Calculated properties

Crystal, Case, Functional, Remark, Result
OH-terminated amorphous Al₂O₃ (7.2 OH nm⁻²), "O atom (bonded to C and Hf; one of 3 alike) of intact adsorbed Hf(OEt)4, adsorption density 0.45 nm⁻²", HSE06 ΔSCF on r2SCAN+rVV10 geometries, "its lab check passed, but had no case like this; one small patch, and a learned potential made the glass; the surface is metastable, as it has a lower form; a bond of the surface opens", "O 1s BE (vs. E_vac of the adsorbate-free surface, one-point calibration to experiment) 535.35 eV; XPS chemical shift of O 1s from the substrate component -0.64 eV"
adsorbate-free hexagonal La₂O₃(0001), "O atom (bonded to Ru) of intact adsorbed RuO4, adsorption density 0.83 nm⁻²", HSE06 ΔSCF on r2SCAN+rVV10 geometries, "its lab check passed, but had no case like this; a little less sure, as it converged slowly", "O 1s BE (vs. E_vac of the adsorbate-free surface, one-point calibration to experiment) 535.26 eV"
"bare NiSi(010), in the setting Pnma, whose b is the shortest axis", "O atom (bonded to C, and to Si of the surface) of intact adsorbed dicobalt hexacarbonyl tert-butylacetylene, coverage 0.44 per nm²", r2SCAN ΔSCF on r2SCAN+rVV10 geometries, "its lab check passed, but had no case like this; the thin slab distorts; the surface is metastable, as it has a lower form; partly dissociated, with a bond stretched by over 18%; a bond of the surface opens", BE(O 1s) relative to the Fermi edge with single-line experimental calibration 532.37 eV
"hydroxylated anatase TiO2(001), with 4.7 terminal OH per nm²", "surface O atom (bonded to H and 2 Ti; 0.8 Å below the adsorbate-free surface's top heavy atom) beside intact adsorbed EtCOOH, coverage 0.78 per nm²", PBEsol ΔSCF on r2SCAN+rVV10 geometries, the real surface's full reconstruction is left out, "O 1s BE (vs. E_vac of the adsorbate-free surface, one-point calibration to experiment) 536.80 eV; XPS chemical shift of O 1s from the substrate component 1.12 eV"
amorphous InGaZnO4 with 6.9 OH per nm², "surface O atom (bonded to 2 Ga, and to Hf of the adsorbate; 1.4 Å below the adsorbate-free surface's top heavy atom) beside the adsorbed product of the step O-Hf(NEtMe)3* + H2O → O-Hf(NEtMe)2(OH)* + HNEtMe (earlier: Hf(NEtMe)4 binds at O-H and loses NEtMe as HNEtMe), coverage 0.86 per nm²", HSE06 ΔSCF on r2SCAN+rVV10 geometries, "its lab check passed, but had no case like this; one small patch, and a learned potential made the glass; the surface is metastable, as it has a lower form; the product may have lower forms", "O 1s BE (vs. E_vac of the adsorbate-free surface, one-point calibration to experiment) 535.04 eV; XPS chemical shift of O 1s from the substrate component 0.50 eV"
"hydroxylated rutile SnO₂(110) (OH_t 4.7 nm⁻², OH_br 4.7 nm⁻²)", "surface O atom (bonded to H and Sn, and to Ga of the adsorbate; 0.1 Å above the adsorbate-free surface's top heavy atom; one of 2 alike) beside the adsorbed product of the step O-H* + O-GaEt2* → (O)2GaEt* + C2H6 (earlier: GaEt3 binds at O-H and loses Et as C2H6), adsorption density 0.78 nm⁻²", HSE06 ΔSCF on r2SCAN+rVV10 geometries, "its lab check passed, but had no case like this; the product may have lower forms", "O 1s BE (vs. E_vac of the adsorbate-free surface, one-point calibration to experiment) 537.38 eV; XPS chemical shift of O 1s from the substrate component 1.35 eV"
"(OH + H)/AlN(101̄0) (one Al-OH bond per top Al, one N-H bond per top N)", "surface O atom (bonded to 2 H and Al; donating an H bond to Cl, donating an H bond to O; level with the adsorbate-free surface's top heavy atom) beside intact adsorbed BCl3, adsorption density 1.08 nm⁻²", HSE06 ΔSCF on r2SCAN+rVV10 geometries, "its lab check passed, but had no case like this; the surface is metastable, as it has a lower form; a bond of the surface opens", "O 1s BE (vs. E_vac of the adsorbate-free surface, one-point calibration to experiment) 538.69 eV"
bare monoclinic-phase HfO₂ (1̄11) substrate, "O atom (bonded to O and 2 Hf of the surface) of adsorbed atomic O, adsorption density 0.76 nm⁻²", r2SCAN ΔSCF on r2SCAN+rVV10 geometries, "its lab check passed, but had no case like this; less sure, as electrons probably drifted into a level that the hole pulls down", "O 1s BE (vs. E_vac of the adsorbate-free surface, one-point calibration to experiment) 537.75 eV; XPS chemical shift of O 1s from the substrate component 2.27 eV; O 1s XPS shift due to final-state effects, measured from the substrate's own peak 0.25 eV"
α-quartz SiO2(10-10) with 7.6 vicinal silanols per nm², "surface O atom (bonded to H and Si, and to Al of the adsorbate; donating an H bond to O; 0.1 Å below the adsorbate-free surface's top heavy atom) beside intact adsorbed AlCl3, coverage 0.76 per nm²", r2SCAN ΔSCF on r2SCAN+rVV10 geometries, "its lab check passed, but had no case like this", "O 1s BE (vs. E_vac of the adsorbate-free surface, one-point calibration to experiment) 539.44 eV; XPS chemical shift of O 1s from the substrate component 1.32 eV; O 1s BE shift from the substrate line (initial-state part only) 1.21 eV; O 1s XPS shift due to final-state effects, measured from the substrate's own peak 0.11 eV"
fluorinated wurtzite ZnO(101̄0) with 11.9 F per nm², "O atom (bonded to H and C; donating an H bond to O) of intact adsorbed acetic acid, adsorption density 0.75 nm⁻²", r2SCAN ΔSCF on r2SCAN+rVV10 geometries, "its lab check passed, but had no case like this; the surface is metastable, as it has a lower form", "O 1s BE (vs. E_vac of the adsorbate-free surface, one-point calibration to experiment) 539.39 eV; XPS chemical shift of O 1s from the substrate component 2.21 eV; O 1s BE shift from the substrate line (initial-state part only) 0.61 eV; O 1s XPS shift due to final-state effects, measured from the substrate's own peak 1.60 eV"
adsorbate-free Ni (111) facet, "O atom (in CO; bonded to C) of reacted Mo(CO)6 (split into C5MoO5 (on Ni) and CO (on Ni)), adsorption density 1.20 nm⁻²", r2SCAN ΔSCF on r2SCAN+rVV10 geometries, "its lab check passed, but had no case like this; other products may be lower", BE(O 1s) relative to the Fermi edge with single-line experimental calibration 530.71 eV
adsorbate-free Ta (110) facet, "O atom (bonded to C, and to 3 Ta of the surface) of intact adsorbed HCOOH, adsorption density 0.81 nm⁻²", PBEsol ΔSCF on r2SCAN+rVV10 geometries, -, BE(O 1s) relative to the Fermi edge with single-line experimental calibration 532.38 eV
(0001)-oriented β-Si₃N₄ with surface concentrations of 6.0 × 10¹⁴ NH₂/cm² and 6.0 × 10¹⁴ NH/cm², "O atom (in a molecule with no bond to the surface; bonded to C and Si; one of 3 alike) of intact adsorbed Si(nPr)(OMe)3, adsorption density 0.67 nm⁻²", HSE06 ΔSCF on r2SCAN+rVV10 geometries, "its lab check passed, but had no case like this", "O 1s BE (vs. E_vac of the adsorbate-free surface, one-point calibration to experiment) 537.37 eV"
hydroxylated (1̄11) face of monoclinic-phase ZrO₂ bearing 4.5 bridging OH groups per square nanometer, "surface O atom (bonded to H and Zr, and to Hf of the adsorbate; 0.9 Å above the adsorbate-free surface's top heavy atom) beside intact adsorbed HfBr4, adsorption density 0.75 nm⁻²", PBEsol ΔSCF on r2SCAN+rVV10 geometries, "its lab check passed, but had no case like this; a bond of the surface opens", "O 1s BE (vs. E_vac of the adsorbate-free surface, one-point calibration to experiment) 536.54 eV; XPS chemical shift of O 1s from the substrate component 1.71 eV"
"metal-insulator-metal stack (amorphous HfO₂, W(110) electrodes, O excess of 6.2 atoms/nm²)", added O atom (bonded to 3 W at 2.03 to 2.08 Å; 1.3 Å outside the electrode's outer plane) at interstitial O (1.3 Å outside the electrode's outer plane) in a stack, PBEsol ΔSCF on r2SCAN geometries, "atoms' shifts narrowly missed their lab check; one small model of the interface; the stack has a lower, rebuilt form; includes a wider rearrangement of the stack; the oxide's binding energies are probably too high", "O 1s XPS peak position in binding energy (E_F = 0, calibrated to one measured peak) 530.88 eV"
"clean Si(111) 2×2, adatom/rest-atom reconstructed", "O atom (in CO; bonded to C) of reacted CO (inserted into a surface Si-Si bond), adsorption density 0.65 nm⁻²", HSE06 ΔSCF on r2SCAN+rVV10 geometries, "the real surface's full reconstruction is left out; other products may be lower; less sure, as electrons probably drifted into a level that the hole pulls down", "O 1s BE (vs. E_vac of the adsorbate-free surface, one-point calibration to experiment) 535.87 eV"
adsorbate-free W (110) facet, "O atom (bonded to C, and to W of the surface) of intact adsorbed benzaldehyde, adsorption density 0.88 nm⁻²", RPBE ΔSCF on r2SCAN+rVV10 geometries, "its lab check passed, but had no case like this", BE(O 1s) relative to the Fermi edge with single-line experimental calibration 531.07 eV
bare β-Ga2O3(010), "surface O atom (bonded to Ga, and to C of the adsorbate; 0.2 Å above the adsorbate-free surface's top heavy atom) beside intact adsorbed acetylacetone (enol), coverage 0.73 per nm²", HSE06 ΔSCF on r2SCAN+rVV10 geometries, "its lab check passed, but had no case like this; the surface is metastable, as it has a lower form; at best metastable, as a reacted form is lower; a bond of the surface opens", "O 1s BE (vs. E_vac of the adsorbate-free surface, one-point calibration to experiment) 536.66 eV; XPS chemical shift of O 1s from the substrate component 0.37 eV"
fluorinated bixbyite-type In₂O₃(111) with 3.4 F atoms/nm² in bridge sites, "O atom (in CHO2; bonded to C, and to In of the surface; one of 2 alike) of reacted HCOOH (split into CHO2 (on In) and H (on O)), adsorption density 0.56 nm⁻²", PBEsol ΔSCF on r2SCAN+rVV10 geometries, "its lab check passed, but had no case like this; other products may be lower", "O 1s BE (vs. E_vac of the adsorbate-free surface, one-point calibration to experiment) 537.67 eV; XPS chemical shift of O 1s from the substrate component 2.09 eV"
adsorbate-free Pt (111) facet, "O atom (in OH; bonded to H, and to 2 Pt of the surface) of the adsorbed product of the step H2O → OH* + H* (H2O dissociates at a bond to H), adsorption density 0.94 nm⁻²", PBEsol ΔSCF on r2SCAN+rVV10 geometries, the program warned about the relaxation's electronic state; the product may have lower forms, BE(O 1s) relative to the Fermi edge with single-line experimental calibration 530.56 eV
Mo(110) with half a monolayer of O adsorbed at three-fold hollows in a (2×1) pattern, "O atom (in C4H10O3P; bonded to P, and to Mo of the surface; accepting an H bond from O) of reacted BuPO3H2 (split into C4H10O3P (on Mo) and H (on O)), adsorption density 0.55 nm⁻²", PBEsol ΔSCF on r2SCAN+rVV10 geometries, "its lab check passed, but had no case like this; other products may be lower", BE(O 1s) relative to the Fermi edge with single-line experimental calibration 531.63 eV
TaN–monoclinic HfO₂–TaN junction with all three layers (001)-oriented, O atom (bonded to 2 Hf at 2.00 to 2.20 Å and 1 Ta at 2.02 Å; 3.7 Å from the defect's centre; 1.8 Å into the monoclinic HfO2(001) from the electrode's outer plane) at Al on Hf's site (3.2 Å into the monoclinic HfO2(001) from the electrode's outer plane) in a stack, PBEsol ΔSCF on r2SCAN geometries, "atoms' shifts narrowly missed their lab check; one small model of the interface; the stack has a lower, rebuilt form; includes a wider rearrangement of the stack; atoms move off their sites; the oxide's binding energies are probably too high", "O 1s XPS peak position in binding energy (E_F = 0, calibrated to one measured peak) 531.06 eV"